DFT results

With DFT-r2SCAN, we obtain for a 2D sheet of Cl2Hf4OP2Se3 (remark: doubtful) an E_vac − E_CBM of 4.83 eV. Calculations on orthorhombic SiTi in Cmmm, orthorhombic (+4.5% biaxial strain in the (001) plane) with PET-OMat-S (machine-learned potential) (remark: without LO-TO splitting) yield a highest Γ-point phonon frequency of 354 cm⁻¹. With DFT-PBE, we obtain for rhombohedral Al2CeO6Pb in R32, rhombohedral (-1.2% biaxial strain in the (0001) plane) a lattice strain Δd/d0 of the (0001) planes of 0.644 %. With WC, we obtain for cubic CuNi7 in Fm-3m, cubic a density of electronic states g(E) within roughly 0.2 eV on either side of the Fermi level of 1.431 states/eV per atom, a spin polarisation of the electronic states near the Fermi level of -74.06 % and a maximum local spin moment of 0.623 μB.